| compound | space group | system | functional | remark | result |
|---|---|---|---|---|---|
| sodium strontium gallium fluoride (NaSrGaF₆) | P312 | O_F, 16.7% O | SCAN | - | net spin magnetization integrated over the cell 1 Bohr magnetons; highest spin magnetic moment among all atomic sites 0.544 Bohr magnetons |
| D024 ZrPt₃ | - | Y_Zr (site 2 of 2), 1 in 8 | PBEsol | - | energy of substitution 0.11 eV |
| tantalum niobium titanium carbide (Ta₄Nb₂TiC₇) | Cm | Ta_Nb× (site 2 of 2), 42-atom cell, from the pure elements | PET-OMAD-S (machine-learned potential) | - | energy of formation -0.15 eV |
| SrAu2SnSe2S2 | C2 | - | r2SCAN | doubtful: it relaxed to a cell whose proportions differ from the given one's by over 8% | directionally averaged hole effective mass (harmonic mean) 0.782 m0; mixing energy relative to SrAu₂SnSe₄ and SrAu₂SnS₄ in the I222 structure -1.179 meV/atom |
| GaB₄P₅ | Imm2 | V_P× (next to 2 B and 2 Ga), 30-atom cell | r2SCAN+D3(BJ) | - | net spin magnetization integrated over the cell 1 Bohr magnetons; highest spin magnetic moment among all atomic sites 0.198 Bohr magnetons |
| scandium tungsten nitride (ScWN₃) | P2₁/m | (001) surface, 7.5 Å film | LDA | doubtful: it includes the strain energy of another functional's geometry | specific surface energy 1.18 J m-2 |
| gold indium antimonide (Au₄In₂Sb) | R3̄m | (0001) surface, 13.2 Å film | HSE06 | - | computed bandgap energy 0.00 eV |
| strontium tantalum aluminum oxide (Sr₃TaAl₂O₉) | P3̄m1 | Ca_Sr (site 2 of 2), 1 in 9 | PBEsol | - | energy of substitution 0.23 eV |
| CuGePS | R3m | - | HISS | - | computed bandgap energy 0.95 eV |
| intermetallic Mg₃La₂Zn₃ | R3m | - | r2SCAN | - | E_form -0.28 eV per atom |
| zirconium tantalum selenide (Zr₂TaSe₆) | R3̄ | freestanding sheet, 1 layer | r2SCAN+rVV10+SOC | - | E_form -1.24 eV per atom |
| TiIrO4 | Pmn21 | - | r2SCAN | - | average volume per atom 10.6 Å3/atom |
| Tl₃ClBr₂ | C2/m | I_Cl, 1 in 5 | r2SCAN | - | energy of substitution 0.61 eV |
| barium platinum silicide (BaPt₄Si₄) | I4/m | (100) surface, 8.4 Å film | r2SCAN | - | WF 4.18 eV |
| intermetallic IrPt₂NiAl₄ | Fmm2 | - | SCAN+rVV10 | - | N(E) within ~0.4 eV of EF 0.322 states/eV per atom |
| intermetallic Zr₂AuAl₂ | P4/mbm | - | PBEsol | - | E_form -0.60 eV per atom |